Calculated properties

amorphous phase of InGaZnO4 (3 K/ps quench), O atom (bonded to 2 In and 1 Ga; to 2 In, 1 Ga and 1 Zn without the defect; 3.36 Å from the defect) at an O vacancy (charge 0; the missing O was bonded to 1 In, 1 Ga and 1 Zn; nearest metals In at 1.7 Å, Zn at 2.0 Å, Ga at 2.1 Å, Zn at 2.8 Å and Ga at 3.1 Å)
functional: LAK on r2SCAN geometries
remark: such values missed their lab check; a learned potential made the glass; it may ionize in a larger cell
¹⁷O NMR quadrupolar coupling parameter C_Q: 3.94 MHz